Simulation summary

compound	symmetry	case	method	remark	result
pre-reaction complex of the gas-phase reaction Si(OCH₃)₃(CH₂CH₂CH₃) + C₆H₅OH → Si(OCH₃)₂(OC₆H₅)(CH₂CH₂CH₃) + CH₃OH	-	singlet; second reactant: a molecular model of a phenolic hydroxyl; surface modeled: an oxidised carbon mask, or a resist	r2SCAN-D4//ωB97X-D3(BJ)	not checked against measurements	enthalpy minus the summed enthalpies of the isolated reactants, all at 298 K -40.0 kJ/mol
hydroxylated anatase TiO2(001), with 4.7 terminal OH per nm²	-	O atom (bonded to H and C, and to Ti of the surface) of intact adsorbed iPrOH, coverage 0.78 per nm²	r2SCAN on r2SCAN+rVV10 geometries	the real surface's full reconstruction is left out	net Bader charge of the oxygen atom in the ground state -1.19 e; O Bader charge (core-hole state, incl. hole charge) -0.76 e; change in adsorbate Bader electron population from the ground state to the core-hole state (overestimates electron transfer) 0.16
SiCl(CH₃)₂* dissociation to Si(CH₃)₂* + Cl* at the (110) surface of molybdenum	-	-	harmonic transition-state theory on RPBE//rev-vdW-DF2	no saddle was found on the path; a reactant or product has no intact minimum	lg(k_rev/s⁻¹) at 300 °C, site-normalised, unit coverages 6.7
otherwise H-terminated 4H-SiC(0001̄) with bilayer steps	-	reaction SiHCl3(g) → SiHCl2* + Cl* (dissociative adsorption; SiHCl2 goes to the C atom and Cl to the Si atom) at an atom of a step's edge and a top atom bonded to it (bare Si and bare C), 2.62 nm² cell	ωB97M-V//r2SCAN+rVV10	not checked against measurements	adsorption energy before reaction (negative if bound) -0.60 eV; ΔE_rxn from the separated reactants to the product -3.62 eV
atomic I adsorbed on Ru/Si-terminated CsCl-type RuSi(110)	-	-	rev-vdW-DF2	this method missed its lab check	adsorption energy E_ads (negative = bound) -2.73 eV; formation energy ΔE_f with respect to gaseous HI and H₂ -1.60 eV
indium zinc oxide (amorphous, 1 In per 2 Zn)	-	In atom (bonded to 5 O at 2.09 to 2.18 Å), defect-free, quenched sample 1	LAK on r2SCAN geometries	such values missed their lab check, which had only other elements; a learned potential made the glass	nuclear quadrupole interaction constant C_Q(¹¹⁵In) 199 MHz
amorphous SiO₂ film surface with an areal OH density of 4.1/nm²	-	Hf(NO3)4 adsorbed on a full inhibitor layer of acetic acid (bound by AcOH + OH* → C2H3O2* + H2O; 3.4 per nm²), 1.45 nm² cell	transition-state theory on optB88-vdW//r2SCAN+rVV10	not checked against measurements; one patch of a glass that a learned potential made; the slab has a lower form; with estimated vibrations	activation energy for molecular desorption from the Arrhenius equation at 250 °C 1.55 eV; lg(k_des/s⁻¹), molecular desorption, T = 150 °C 2.0; lg(k_des/s⁻¹), molecular desorption, T = 250 °C 5.6; lg(k_des/s⁻¹), molecular desorption, T = 350 °C 8.0
NH₃ on Si(100)(2×1) with a single OH and a single H on each dimer, the OH groups aligned on one side of the row	-	coverage 0.85 per nm², intact	CCSD(T)-corrected RPA+rSE//r2SCAN+rVV10	not checked against measurements	adsorption energy (negative if bound) -0.65 eV
Mo atom inserted into amorphous SiO₂	-	charge 0, mean over cells	r²SCAN	not checked against measurements; a learned potential made the glass; an electronic state is unsure; charge or spin leaves the guest in some cells	barrier for 10 Å migration out of its deepest site 2.22 eV
adlayer of atomic Al on Al-terminated θ-CuAl2(001)	-	1.46 nm² cell	RPBE//rev-vdW-DF2	not checked against measurements	E_f per adsorbate at 0.7 nm⁻² (average, referenced to bulk Al) 0.04 eV; E_f per adsorbate at 10.9 nm⁻² (average, referenced to bulk Al) 0.01 eV; E_f per adsorbate at 13.7 nm⁻² (average, referenced to bulk Al) 0.01 eV; E_f per adsorbate at 14.4 nm⁻² (average, referenced to bulk Al) 0.01 eV; E_f per adsorbate at 15.1 nm⁻² (average, referenced to bulk Al) 0.02 eV; E_f per adsorbate at 15.7 nm⁻² (average, referenced to bulk Al) 0.03 eV
CsCl-type RhAl(110) with surface roughness modeled by 0.75 monolayer of host atoms added at random lattice positions	-	mean of 2 samples, 100 Å² surface cell	PBEsol + Boltzmann transport	the same calculation in r2SCAN missed its lab check on pure metals; a wider cell would probably scatter more	non-specularity 1 − p of electron scattering (0 if specular) 0.599; surface-scattering contribution to the resistivity–thickness product per surface, thick-film limit, averaged over current directions 16.60 μΩ cm nm; (ρ_film − ρ_0)·t/2 for a thick film with two identical surfaces, j ∥ [001] 21.35 μΩ cm nm; (ρ_film − ρ_0)·t/2 for a thick film with two identical surfaces, j ∥ [11̄0] 11.85 μΩ cm nm
oxidation of the Ga–As bond in the GaAs cluster model Ga(OH)₂(H₂O)-AsH₂ by H₂O₂ in aqueous solution	-	2 further explicit waters, etchant at 1 mol/L, multistep oxidation	ωB97M-V/C-PCM//B3LYP-D4	this method missed its lab check; includes the metal's uptake of water; the metal may hold too few waters	Gibbs energy change ΔG for forming the prereaction complex from the separated reactants at 25 °C -6.9 kJ/mol; Gibbs energy of the intermediate relative to the separated reactants (with the bond whole and no new group other than water on the metal after the oxidant has split, 25 °C) -256.2 kJ/mol; Gibbs energy of the second transition state relative to the separated reactants (Ga-O forms and Ga-As breaks, 25 °C) -247.1 kJ/mol; relative Gibbs energy of the post-reaction complex (25 °C, separated reactants as zero) -312.2 kJ/mol
extra K atom in porous organosilicate glass (SiCOH) with two methyl groups to three Si	-	charge 0, mean over cells' lowest sites	r²SCAN	this method missed its lab check; the glass is a bond-switching model; charge or spin leaves the guest in some cells	distance from K to its nearest neighbor 2.83 Å
wurtzite-structure ZnO containing 8.33 at.% lithium and 8.33 at.% boron relative to total cations	-	stress-free, one quasi-random Zn40Li4B4O48 cell	GGA-PBEsol	not checked against measurements	electromechanical coupling factor kt² 9.4 %
bare W(110)	-	ordered monolayer of the alcohol C18H38O (R-OH → RO* + ½ H2, R = octadecyl), 4.04 molecules per nm², 2 per cell	optB88-vdW on rev-vdW-DF2 geometries	not checked against measurements	monolayer formation energy per molecule from the uncoated substrate and the vapor (negative values favorable) -3.64 eV
Co	No. 194	cleavage through a sheet of Te on Co sites in the (0001) plane, 4.78 Te per nm² or 1 per 4 primitive cells of the plane, neutral cell, cut between atomic planes 1.98 Å apart	GGA-PBEsol	this method missed its lab check	segregation energy per Te atom from the bulk to the relaxed fracture surface (negative for an embrittler) -2.59 eV; relative change in relaxed W_sep vs. the pure crystal -39.2 %
gas-phase dissociative ionization e⁻ + HfCp2(NH2) → HfCp(NH2)⁺ + Cp + 2 e⁻	-	-	PBE0-D3(BJ)//ωB97X-D3(BJ)	not checked against measurements	thermodynamic threshold energy at 0 K 10.50 eV
the reaction SiBr3N(CH3)2* → N(CH3)2* + SiBr3* on Si-terminated TiSi(210) (axes b < c < a)	-	-	optB88-vdW//rev-vdW-DF2	not checked against measurements	energy of reaction with all species adsorbed separately -1.13 eV
the aqueous cleavage of the Si-O bond of Si(OH)2-O in the ring Si(OH)2O(Si(OH)2O)2 (a cluster model of strained SiO2) by F⁻	-	3 further explicit waters, etchant at 1 mol/L, associative path	LC-ωPBE-D3(BJ)/SMD//B3LYP-D4	this method missed its lab check; the change with temperature is unreliable	log₁₀(k_TST/s⁻¹) per bond (80 °C, [etchant] = 1 M) 3.2
Os on Pt(100) in pseudomorphic registry	-	-	r2SCAN+rVV10	-	ε_∥ relative to fcc (100) at the same atomic volume (+ tensile, − compressive) 2.8 %
Rh	No. 225	solute Ni on the (111) surface, unreconstructed, with the B step (close-packed, with a triangular microfacet), on the vicinal (332) surface with terraces 12.3 Å wide, one Ni per 8.0 Å of step, with Ni as an adatom on the terrace, in an hcp hollow	GGA-PBEsol	-	μ(Ni) 0.5 μB
low-density a-InGaZnO₄ (ρ = 4.75 g/cm³)	-	24 In atoms, defect-free, quenched sample 2	HSE06 on r2SCAN geometries	such values missed their lab check, which had only other elements; a learned potential made the glass	average magnitude of the ¹¹⁵In quadrupole coupling constant C_Q over all In atoms 226 MHz; average absolute ¹¹⁵In NQCC (C_Q) across the 4 sites bonded to 4 O atoms 204 MHz; average absolute ¹¹⁵In NQCC (C_Q) across the 15 sites bonded to 5 O atoms 215 MHz; average absolute ¹¹⁵In NQCC (C_Q) across the 5 sites bonded to 6 O atoms 275 MHz
H-terminated Si₀.₂₅Ge₀.₇₅(001)-(2×1) apart from the reaction site	-	reaction Si2H6(g) → SiH3* + SiH3* (dissociative adsorption) at the two atoms of one dimer (bare Si and bare Si), 2.51 nm² cell	HSE06-D3(BJ)//r2SCAN+rVV10	not checked against measurements; one random arrangement of the alloy	adsorption energy before reaction (negative if bound) -0.63 eV; ΔE_rxn from the separated reactants to the product -2.82 eV
single O-for-Al substitution in the surface plane of IrAl(110) with mixed Al/Ir termination	-	O relaxes off the site	rev-vdW-DF2	-	h_O above the clean-surface top atomic plane 0.58 Å; off-centre displacement of the oxygen atom 1.68 Å; distance from the oxygen atom to its nearest aluminum neighbor 1.78 Å; O Bader charge -1.15 e; largest atomic displacement in the host lattice 0.28 Å
solid Pr(C5HMe4)3 (C5HMe4 has SMILES Cc1c(C)c(C)[cH-]c1C)	-	molecular crystal, space group R-3, 2 formula units per primitive cell	rev-vdW-DF2	this method missed its lab check on differences between like compounds; probably too high, as the crystal has no thermal expansion or disorder	molar sublimation entropy Δ_subS_m(298 K, 1 bar) 239 J/(mol K)
HNEt2 adsorbed on fluorinated monoclinic HfO2(-111), with 18.3 F per nm²	-	coverage 0.76 per nm², intact	ωB97M-V//r2SCAN+rVV10	not checked against measurements; the surface is metastable, as it has a lower form; a bond of the surface opens	adsorption energy (negative if bound) -1.43 eV
HfO₂ on Si(110) with an interfacial SiO₂ layer	-	O atom (bonded to 1 H at 0.97 Å, 1 Si at 1.71 Å and 1 Hf at 2.17 Å; bonded to the added H; 1.4 Å into the amorphous SiO2 from the SiO2/HfO2 interface nearest the channel's lower face) at interstitial H (charge +1; 1.5 Å into the amorphous SiO2 from the SiO2/HfO2 interface nearest the channel's lower face) in a stack	PBEsol ΔSCF on HSE06 geometries	atoms' shifts narrowly missed their lab check; one small model of the interface; a final state kept from drawing electrons into an empty level	E_B(O 1s, with defect) − E_B(O 1s, same atom without defect) 3.55 eV; initial-state contribution to the O 1s core-level shift relative to the same atom without the defect 2.93 eV; core-hole screening contribution to the O 1s shift with respect to the same atom in the absence of the defect 0.62 eV
amorphous Al₂O₃ film surface with an areal OH density of 7.2/nm²	-	reaction Mo(CO)6 → Mo(CO)5* + CO at a full inhibitor layer of methanethiol (bound by MeSH + OH* → CH3S* + H2O; 4.5 per nm²), less one molecule per cell,, 1.11 nm² cell	HSE06-D3(BJ)//r2SCAN+rVV10	not checked against measurements; one patch of a glass that a learned potential made; the slab has a lower form	ΔE, separated reactants → separated products 0.57 eV
O₃SrTi	No. 221	cubic perovskite structure, in tension along [111], other stresses relaxed	RPBE	not checked against measurements; in r2SCAN the structure is unstable, or nearly so, even before it's strained; another distortion may set in much earlier; earlier instabilities weren't tested	critical engineering strain ε_c at peak tensile stress 45 %
amorphous In-Ga-Zn oxide (In:Ga:Zn = 4:1:1)	-	In atom (bonded to 5 O at 2.08 to 2.28 Å), defect-free, quenched sample 1	r²SCAN	such values missed their lab check, which had only other elements; a learned potential made the glass	nuclear quadrupole interaction constant C_Q(¹¹⁵In) -153 MHz; electric field gradient asymmetry parameter 0.58
SiH₃CH₃* dissociation into CH₃* and SiH₃* on the Si/Ti-terminated Ti₅Si₃(0001) surface	-	-	RPBE//rev-vdW-DF2	its magnetic state may differ from rev-vdW-DF2's; the program warned about an electronic state; it probably has a faster way to split	activation energy from the adsorbed reactant 1.29 eV
a-In–Ga–Zn–O with cation ratio In:Ga:Zn = 1:1:2	-	O atom (bonded to 1 In, 1 Ga and 1 Zn; 3.81 Å from the defect) at interstitial H (charge -1; as a hydroxyl; nearest metals Zn at 2.5 Å, In at 2.6 Å, Zn at 2.6 Å, Zn at 2.9 Å and Zn at 3.0 Å)	r²SCAN	such values missed their lab check; a learned potential made the glass; it may ionize in a larger cell; metals trap two of the electrons, and in HSE06 such forms are almost never as stable as charge +1; includes a lasting rearrangement of the glass	¹⁷O QCC (C_Q) 5.47 MHz; electric field gradient asymmetry parameter 0.30